Simulation summary

* ordered Mg0.5Zn0.5O [R-3m, no. 166]: rigid-ion Morse (force field) ΔE relative to Pmmn -0.12 meV per atom
* Au2InSn [R3m, no. 160]: RPA@r²SCAN (remark: doubtful: it includes the strain energy of another functional's geometry) ΔE relative to Pmmn 108.2 meV per atom
* Au2CuIn [I4/mmm]: HSE06 (remark: doubtful: it includes the strain energy of another functional's geometry) ΔE relative to Pmmn 4.99 meV per atom
* Cu2InSn [Amm2, no. 38]: MS1 (remark: doubtful: it includes the strain energy of another functional's geometry) ΔE relative to Pmmn 37.85 meV per atom
* CsNa2As [R3m, no. 160]: LDA (VWN) (remark: doubtful: it includes the strain energy of another functional's geometry) ΔE relative to Pmmn 33.06 meV per atom
* Ag3Sn [Imm2]: HSE06 (remark: doubtful: it includes the strain energy of another functional's geometry) ΔE relative to Pmmn 56.63 meV per atom